Calculated properties

Fe2YB2 (I4/mmm), -4.5% biaxial strain in the (100) plane, other dimensions held; PBE; density of states within about 0.2 eV of the Fermi level 0.755 states/eV per atom; spin polarisation near the Fermi level -40.02 %; largest spin moment on one atom 0.798 μB; energy relative to the unstrained cell 49.80 meV/atom; mean in-plane stress, positive in tension -14.88 GPa
CrN (chromium nitride) (P-6m2); PW91; density of states within about 0.2 eV of the Fermi level 0.710 states/eV per atom; mean Fermi velocity 3.304 10⁵ m/s
Pt3PdGeSi3 (Pm), +1.5% biaxial strain in the (100) plane; PBEsol; density of states within about 0.2 eV of the Fermi level 0.266 states/eV per atom; energy relative to the unstrained cell 5.497 meV/atom; mean in-plane stress, positive in tension 3.874 GPa
AlNaTe2 (Amm2); r²SCAN+D3(BJ)-ATM; density of states within about 0.2 eV of the Fermi level 0.393 states/eV per atom; mean Fermi velocity 6.067 10⁵ m/s
WGeSi (Cmcm), +1% biaxial strain in the (010) plane; LAK (remark: doubtful); density of states within about 0.2 eV of the Fermi level 0.089 states/eV per atom
Pd2Pt2GeSi3 (Pm), -2% biaxial strain in the (001) plane; PBEsol; density of states within about 0.2 eV of the Fermi level 0.258 states/eV per atom; energy relative to the unstrained cell 9.553 meV/atom; mean in-plane stress, positive in tension -5.170 GPa
Cd4Ag5Mg (P4/mmm), -1% biaxial strain in the (110) plane; PBEsol; density of states within about 0.2 eV of the Fermi level 0.246 states/eV per atom; energy relative to the unstrained cell 2.215 meV/atom; mean in-plane stress, positive in tension -1.865 GPa
MoTaS3Te (P3m1); LDA (VWN); density of states within about 0.2 eV of the Fermi level 0.549 states/eV per atom
Pt (platinum) (Im-3m); WC (remark: doubtful); density of states within about 0.2 eV of the Fermi level 0.998 states/eV per atom
NiZnSb (F-43m); PBEsol; density of states within about 0.2 eV of the Fermi level 0.371 states/eV per atom; mean Fermi velocity 8.585 10⁵ m/s
Ru2Lu3 (P63/m); r2SCAN (remark: doubtful); density of states within about 0.2 eV of the Fermi level 0.417 states/eV per atom
CuPtAsS2 (Cmc21), +2.4% uniaxial strain along [010]; PBEsol (remark: doubtful); density of states within about 0.2 eV of the Fermi level 0.106 states/eV per atom
Cr4NbTa (F-43m), -1% biaxial strain in the (001) plane; PBEsol; density of states within about 0.2 eV of the Fermi level 1.024 states/eV per atom; energy relative to the unstrained cell 2.678 meV/atom; mean in-plane stress, positive in tension -3.149 GPa
Ag2NiSn (Fm-3m), at 6 GPa; r²SCAN+rVV10; density of states within about 0.2 eV of the Fermi level 0.439 states/eV per atom; mean Fermi velocity 7.484 10⁵ m/s
AlZn2Li2Sb (R3m); LDA; density of states within about 0.2 eV of the Fermi level 0.267 states/eV per atom
ReW7 (P-4m2); PBEsol+SOC (remark: doubtful); density of states within about 0.2 eV of the Fermi level 0.543 states/eV per atom
VPbH8 (Amm2); PBE (remark: not the ground state); density of states within about 0.2 eV of the Fermi level 0.330 states/eV per atom; spin polarisation near the Fermi level 56.31 %; largest spin moment on one atom 2.453 μB
Zr3Mo3Bi2 (R32); PBE (remark: doubtful); density of states within about 0.2 eV of the Fermi level 0.630 states/eV per atom
Sn2NiPd (Pmn21); BLYP; density of states within about 0.2 eV of the Fermi level 0.282 states/eV per atom
In2Ga (I4/mmm); PBE+D3; density of states within about 0.2 eV of the Fermi level 0.407 states/eV per atom
Co5Cu3 (Fmm2), -1.5% biaxial strain in the (010) plane; LDA; density of states within about 0.2 eV of the Fermi level 1.026 states/eV per atom; spin polarisation near the Fermi level -64.23 %; largest spin moment on one atom 1.460 μB
B2 nickel monoaluminide (Pm-3m); PBE; density of states within about 0.2 eV of the Fermi level 0.416 states/eV per atom; mean Fermi velocity 7.308 10⁵ m/s
FeB-type YNi (Pnma); PBEsol; density of states within about 0.2 eV of the Fermi level 0.759 states/eV per atom
NbTaP2 (Pmm2); PBE; density of states within about 0.2 eV of the Fermi level 0.179 states/eV per atom
Ti3Se2Te4 (P3m1); LDA; density of states within about 0.2 eV of the Fermi level 0.456 states/eV per atom
ScNbGe2F6 (Amm2); rVV10 (remark: doubtful); density of states within about 0.2 eV of the Fermi level 0.285 states/eV per atom
HfTi3C2N2 (Pmm2), +3% uniaxial strain along [010]; RPBE; density of states within about 0.2 eV of the Fermi level 0.291 states/eV per atom
ZrMoS4, sheet; optB88-vdW; density of states within about 0.2 eV of the Fermi level 0.629 states/eV per atom
MgSiPAs (R3m); AM05; density of states within about 0.2 eV of the Fermi level 0.374 states/eV per atom; mean Fermi velocity 3.404 10⁵ m/s
CsCl-type FeTi, at 8 GPa; LAK (remark: doubtful); density of states within about 0.2 eV of the Fermi level 0.176 states/eV per atom
NiCoSi4 (R-3m), +1.5% uniaxial strain along [0001]; LDA; density of states within about 0.2 eV of the Fermi level 0.179 states/eV per atom; energy relative to the unstrained cell 2.475 meV/atom; uniaxial stress, positive in tension 4.246 GPa
InAlPBi (R3m), -4.5% biaxial strain in the (0001) plane; r2SCAN; density of states within about 0.2 eV of the Fermi level 0.037 states/eV per atom